DFT results

## Si at the Σ5 (310)[001] symmetric tilt grain boundary in bcc Mo, areal solute density 1.27 atoms/nm²
PBEsol results
remark: the same calculation in r2SCAN missed its lab check
segregation energy from its most stable site in bulk Mo (negative if bound) (most stable site): -0.48 eV